{"compound": "4H-SiC", "space_group": "P63mc", "system": "P on C's site, 4H polytype, quasi-cubic (k) C site, charge +1, no free-carrier scattering, 1e20 defects/cm³", "method": "r²SCAN + T-matrix and Boltzmann transport", "remark": "this method missed its lab check on dopants that give free carriers; the defect's scattering is probably a little low", "mean phonon-defect scattering rate (2 THz) [ns⁻¹]": 0.057, "mean phonon-defect scattering rate (3 THz) [ns⁻¹]": 0.33, "mean phonon-defect scattering rate (4 THz) [ns⁻¹]": 1.3, "mean phonon-defect scattering rate (6 THz) [ns⁻¹]": 20, "mean phonon-defect scattering rate (8 THz) [ns⁻¹]": 140, "mean phonon-defect scattering rate (12 THz) [ns⁻¹]": 68}
{"compound": "ZnInGaO4", "space_group": "R3m", "system": "P_In center, modeled as ordered, q = +2 defects at 1E20/cm³, no phonon scattering by electrons or holes", "method": "PBEsol (partly with r²SCAN force constants) + T-matrix and Boltzmann transport", "remark": "the same calculation in r2SCAN missed its lab check on dopants that give free carriers; the defect's scattering is probably a little low; the real, disordered material conducts heat much less well", "mean phonon-defect scattering rate (0.5 THz) [ns⁻¹]": 0.031, "mean phonon-defect scattering rate (1 THz) [ns⁻¹]": 0.52, "mean phonon-defect scattering rate (1.5 THz) [ns⁻¹]": 3.0, "mean phonon-defect scattering rate (2 THz) [ns⁻¹]": 11, "mean phonon-defect scattering rate (3 THz) [ns⁻¹]": 77, "mean phonon-defect scattering rate (4 THz) [ns⁻¹]": 100}
{"compound": "β-Ga2O3", "space_group": "C2/m", "system": "Fe on Ga's site, octahedral Ga site, neutral, 5 unpaired electrons, 1e20 defects/cm³", "method": "PBEsol (partly with r²SCAN force constants) + T-matrix and Boltzmann transport", "remark": "the same calculation in r2SCAN missed its lab check; leaves out scattering by the defect's spin or reorientation; the change in the bonds probably reaches beyond the atoms calculated; the longest shear waves are probably too slow", "mean phonon-defect scattering rate (1 THz) [ns⁻¹]": 0.019}